DFT results

According to LDA, a sheet of WSeTe (remark: doubtful) has an ionization potential of 5.6 eV.

At the PBE level, a 2D form of SnSSe (remark: doubtful) shows an ionization potential of 6.0 eV.

At the r²SCAN level, a 2D form of GaAsP2 (+1.5% uniaxial strain along a shortest lattice vector) (remark: doubtful) shows an ionization potential of 6.0 eV.

According to MS2, a 2D form of Cd2PCl (+0.8% uniaxial strain in its plane, at right angles to a shortest lattice vector) (remark: doubtful) has an ionization potential of 4.5 eV.

According to HSE06@PBE, a 2D form of In3GaTe4 has an ionization potential of 5.8 eV.

At the PBE level, a 2D form of MoSTe (remark: doubtful) shows an ionization potential of 5.5 eV.

At the SCAN level, a 2D form of HfZrS4 shows an ionization potential of 6.8 eV.

According to PBE, a 2D form of BiSbI6 (-2% uniaxial strain along a shortest lattice vector) has an ionization potential of 6.3 eV.

At the PBEsol level, a 2D form of Zn2PI (remark: doubtful) shows an ionization potential of 4.4 eV.

According to HSE06, a sheet of TiSTe (on the lattice of HfSTe) (remark: doubtful: the step to a band edge, which was taken from another method's bands, may not hold here) has an ionization potential of 5.1 eV.

At the PBE level, a sheet of WTe2 (+1.5% uniaxial strain along a shortest lattice vector) shows an ionization potential of 4.7 eV.

At the RPBE level, a 2D form of Sc2Se2Te shows an ionization potential of 5.6 eV.